Computed values

optB88-vdW//rev-vdW-DF2 run on reaction Ru(hfac)2(CO)2* + O* → Ru(hfac)(CO)2* + CF3C(O)2CHC(CF3)O* on Ru(0001), hfac: hexafluoroacetylacetonate (remark: the same calculation in rev-vdW-DF2 missed its lab check; only an estimate, as no saddle converged) finished: activation barrier from the separately adsorbed reactants = 1.98 eV
RPBE//rev-vdW-DF2 run on CH2CH(CH2)O* + O* → CH2CH(CH)O* + OH* on Rh(211) finished: activation barrier from the separately adsorbed reactants = 1.35 eV
r²SCAN+rVV10//rev-vdW-DF2 run on reaction Mo((CH3)3CN)2(N(CH3)2)2* + O* → Mo((CH3)3CN)2(CH3NCH2)(N(CH3)2)* + OH* on Mo(110) (remark: the same calculation in rev-vdW-DF2 missed its lab check) finished: activation barrier from the separately adsorbed reactants = 1.48 eV